{"formula": "KMg2InP", "sg": "P4/nmm", "xc": "r²SCAN+rVV10", "total solar absorptance of a smooth, flat surface [%]": 53, "localized surface plasmon resonance quality factor −ε_1/ε_2 at 633 nm": 0.00, "reflectivity R(λ = 633 nm) [%]": 44, "daylight transmittance at a film thickness of 10 nm [%]": 36, "633 nm reflectivity contrast between light polarizations [points]": 3}